First-principles data

HSE06 on r2SCAN geometries run on amorphous In-Zn oxide (In:Zn = 1:2), Zn atom (neighbours O at 1.94, 2.04 and 2.05 Å; H at 1.61 Å; nearest metal Zn at 3.05 Å; 1.61 Å from the defect) at two interstitial H from a split H2 (charge 0; as one H on metal and a hydroxyl; the metals nearest to either H are Zn at 1.6 Å, Zn at 2.4 Å, Zn at 2.4 Å, Zn at 2.5 Å and In at 2.6 Å) (remark: such values missed their lab check; a learned potential made the glass) finished: zinc-67 quadrupolar coupling C_Q = -18.9 MHz, asymmetry parameter of the nuclear quadrupole interaction = 0.62